Computed values

Crystal	Space group	Case	Functional	Result
AlCrB3	Cm, #8	-	PET-OMat-S (machine-learned potential)	minimum optical phonon frequency ω_min at the Γ point (imaginary modes negative) 248.3 1/cm
HfZrGeTiO8	I-4, #82	neutral Ge vacancy defect, 60-atom host supercell	PBEsol	M_tot per cell 4 μ_B; maximum local spin moment 0.607 μ_B